First-principles data

When the adsorbed product of the step O-Hf(NEt2)3* + H2O → O-Hf(NEt2)2(OH)* + HNEt2 (earlier: Hf(NEt2)4 binds at O-H and loses NEt2 as HNEt2) on α-cristobalite SiO2(101) with 4.9 single silanols per nm² (coverage 0.61 per nm²) is calculated with r2SCAN on r2SCAN+rVV10 geometries (remark: the product may have lower forms), the adsorbate-induced vacuum level shift relative to the adsorbate-free surface is -0.32 eV.

We ran HSE06 on r2SCAN geometries on an O atom (bonded to 2 In and 1 Ga; 2.75 Å from the defect) at interstitial H (charge -1; as H on metal; nearest metals Ga at 1.7 Å, Zn at 1.7 Å, Zn at 3.4 Å, In at 3.6 Å and Zn at 3.6 Å) in amorphous InGaZnO4 of low density (4.75 g/cm³) (remark: such values missed their lab check; a learned potential made the glass; usually not the lowest form at this charge) and found that its electric quadrupole coupling constant C_Q of the O-17 nucleus is 4.13 MHz.